DD-PBE0 on HSE06 geometries run on zinc blende InP [F-43m, #216], tin–vacancy defect pair (Sn_In–V_P), charge +1, spin 1/2, about Cs symmetry, nucleus: P with 4 In at 2.55 to 2.58 Å, 2.55 Å from the atom with the most spin, mean of 2 alike (remark: this charge is never the stable one; the isotropic part lacks core polarization) finished: isotropic ³¹P hyperfine coupling constant = 84.5 MHz, anisotropic part of the ³¹P hyperfine tensor, (A∥ − a_iso)/2 = 15.6 MHz
PBEsol on HSE06 geometries run on zinc blende GaP [F-43m, #216], cadmium–cadmium defect pair (Cd_Ga–Cd_Ga), charge -1, spin 1/2, about C2v symmetry, nucleus: P with 4 Ga at 2.35 to 2.36 Å, 6.61 Å from the atom with the most spin, mean of 4 alike (remark: the isotropic part lacks core polarization; in a test radical the isotropic part was over 25% off the all-electron value) finished: isotropic ³¹P hyperfine coupling constant = 7.22 MHz, anisotropic part of the ³¹P hyperfine tensor, (A∥ − a_iso)/2 = 6.19 MHz